Simulation summary

compound; system; functional; remark; result
amorphous indium gallium oxide with an atomic In:Ga ratio of 1:1; "In atom (bonded to 6 O; 3.42 Å from the defect) at an O vacancy holding one H (charge +1; as H on metal; the missing O was bonded to 3 In; nearest metals In at 2.0 Å, In at 2.1 Å, In at 2.5 Å, Ga at 3.2 Å and In at 3.5 Å)"; HSE06 on r2SCAN geometries; "such values missed their lab check, which had only other elements; a learned potential made the glass"; ¹¹⁵In quadrupolar coupling constant C_Q -453 MHz
amorphous InGaZnO4 of low density (4.75 g/cm³); "In atom (bonded to 5 O; 3.50 Å from the defect) at an O vacancy holding one H (charge -1; as H on metal; the missing O was bonded to 1 In and 3 Zn; nearest metals Zn at 1.7 Å, In at 2.0 Å, Zn at 2.3 Å, Zn at 3.1 Å and Zn at 3.2 Å)"; r²SCAN; "such values missed their lab check, which had only other elements; a learned potential made the glass; it may ionize in a larger cell; metals trap two of the electrons, and in HSE06 such forms are almost never as stable as charge +1"; "¹¹⁵In quadrupolar coupling constant C_Q 245 MHz; asymmetry parameter of the nuclear quadrupole interaction 0.61"
amorphous 2:1:3 indium-gallium-zinc oxide; "In atom (bonded to 6 O; 2.73 Å from the defect) at interstitial H (charge -1; as a hydroxyl; nearest metals Zn at 2.3 Å, Zn at 2.4 Å, Zn at 2.5 Å, In at 2.5 Å and Zn at 2.7 Å)"; HSE06 on r2SCAN geometries; "such values missed their lab check, which had only other elements; a learned potential made the glass; it may ionize in a larger cell; metals trap two of the electrons, and in HSE06 such forms are almost never as stable as charge +1; includes a lasting rearrangement of the glass"; ¹¹⁵In quadrupolar coupling constant C_Q -130 MHz
amorphous In-Ga-Zn oxide (In:Ga:Zn = 10:1:1); "In atom (with a share of the trapped electrons; neighbours O at 2.15, 2.17, 2.24 and 2.28 Å; nearest metal In at 3.05 Å; 2.03 Å from the defect) at an O vacancy (charge 0; the missing O was bonded to 4 In; nearest metals In at 2.0 Å, In at 2.0 Å, In at 2.5 Å, In at 3.0 Å and Zn at 3.4 Å)"; r²SCAN; "such values missed their lab check, which had only other elements; a learned potential made the glass; it may ionize in a larger cell"; "¹¹⁵In quadrupolar coupling constant C_Q -148 MHz; asymmetry parameter of the nuclear quadrupole interaction 0.56"
amorphous In-Ga-Zn oxide (In:Ga:Zn = 2:1:1); "In atom (bonded to 5 O; 3.63 Å from the defect) at interstitial H (charge -1; as a hydroxyl; nearest metals Zn at 2.5 Å, Zn at 2.6 Å, Ga at 2.7 Å, In at 2.8 Å and Ga at 3.0 Å)"; r²SCAN; "such values missed their lab check, which had only other elements; a learned potential made the glass; the structure isn't a minimum in HSE06; metals trap two of the electrons, and in HSE06 such forms are almost never as stable as charge +1; includes a lasting rearrangement of the glass; the sign means little, as η is near 1"; "¹¹⁵In quadrupolar coupling constant C_Q 170 MHz; asymmetry parameter of the nuclear quadrupole interaction 0.96"
amorphous 4:2:3 indium-gallium-zinc oxide; "In atom (with a share of the trapped electrons; neighbours O at 2.10, 2.13 and 2.23 Å; nearest metal Zn at 2.61 Å; 4.19 Å from the defect) at an O vacancy holding one H (charge -1; as H on metal; the missing O was bonded to 3 In and 1 Zn; nearest metals In at 2.2 Å, In at 2.2 Å, Zn at 2.3 Å, In at 2.3 Å and Ga at 3.2 Å)"; LAK on r2SCAN geometries; "such values missed their lab check, which had only other elements; a learned potential made the glass; it may ionize in a larger cell; metals trap two of the electrons, and in HSE06 such forms are almost never as stable as charge +1"; "¹¹⁵In quadrupolar coupling constant C_Q -256 MHz; asymmetry parameter of the nuclear quadrupole interaction 0.74"
amorphous 3:1:1 indium-gallium-zinc oxide; In atom (bonded to 6 O at 2.10 to 2.34 Å), quenched structure 3, no defects; r²SCAN; "such values missed their lab check, which had only other elements; a learned potential made the glass; the sign means little, as η is near 1"; "¹¹⁵In quadrupolar coupling constant C_Q -148 MHz; asymmetry parameter of the nuclear quadrupole interaction 0.94"
amorphous 1:3:2 indium-gallium-zinc oxide; "In atom (bonded to 5 O; 2.56 Å from the defect) at interstitial H (charge +1; as a hydroxyl; nearest metals Zn at 2.4 Å, Zn at 2.5 Å, In at 2.6 Å, Ga at 2.6 Å and In at 2.7 Å)"; LAK on r2SCAN geometries; "such values missed their lab check, which had only other elements; a learned potential made the glass"; ¹¹⁵In quadrupolar coupling constant C_Q 223 MHz